Computed values

NbAl3 in I4/mmm, no. 139, tetragonal D0_22, Nb excess of 0.2 at.% | PBEsol + transition-state theory with r2SCAN vibrations (remark: the same calculation in r2SCAN missed its lab check on diffusion in compounds; leaves out a mechanism that could be faster; a lower path may exist) | Arrhenius activation energy at 300 °C of the net-transport (not tracer) diffusivity of Nb (in the basal plane) 2.53 eV | log10 of the net-transport (not tracer) diffusivity of Nb in cm²/s at 100 °C (in the basal plane) -38.3 | log10 of the net-transport (not tracer) diffusivity of Nb in cm²/s at 300 °C (in the basal plane) -26.4 | log10 of the net-transport (not tracer) diffusivity of Nb in cm²/s at 400 °C (in the basal plane) -23.1